Calculated properties

formula	case	theory	remark	segregation energy from the sixth atomic layer to the second atomic layer (a fourfold site) (negative if favourable) [eV]	segregation energy from the sixth atomic layer to the second atomic layer (a threefold site) (negative if favourable) [eV]	segregation energy from the sixth atomic layer to the fourth atomic layer (negative if favourable) [eV]
clean GaAs(001)-β2(2×4)	neutral Zn atom on Ga's site, 2.55 nm² cell	rev-vdW-DF2//r2SCAN+rVV10	r2SCAN+rVV10 missed its lab check; a carrier lies partly on the slab's underside; may include the trapping of the dopant's carrier	0.23	-0.06	0.03
bare GaAs(111)A(2×2) slab	neutral C atom on As's site, 1.66 nm² supercell	HSE06-D3(BJ)//r2SCAN+rVV10	r2SCAN+rVV10 missed its lab check; a carrier lies partly on the slab's underside; its electronic state is in doubt	-0.04	0.10	0.14
clean GaAs(001)-β2(2×4)	neutral In atom on Ga's site, 2.55 nm² supercell	r2SCAN+rVV10	this method missed its lab check	-0.14	-0.12	-0.16